{"compound": "aqueous [FeBr2(H2O)4]⁺", "system": "octahedral, sextet", "method": "B3LYP-D4/C-PCM with 12 explicit outer waters", "mean bond length from Fe to Br [Å]": 2.504, "mean bond length from Fe to water [Å]": 2.083, "number of hydrogen bonds donated to the outer waters": 7, "number of hydrogen bonds accepted from the outer waters": 2}